We ran hybrid DFT (HSE06) on the complex formed by a F interstitial and substitutional F on the O site in α-quartz silica (charge -1, spin 1/2, about C1 symmetry, nucleus: O with 2 Si at 1.59 to 1.69 Å, 3.95 Å from the atom with the most spin) (remark: this charge is never the stable one) and found that its smallest-magnitude principal value of the ¹⁷O hyperfine tensor is -3.92 MHz, its ¹⁷O principal hyperfine coupling constant (middle by magnitude) is -4.01 MHz, its oxygen-17 hyperfine interaction tensor eigenvalue farthest from zero is -7.32 MHz and its core spin-polarisation contribution to A_iso(¹⁷O) is 0.63 MHz.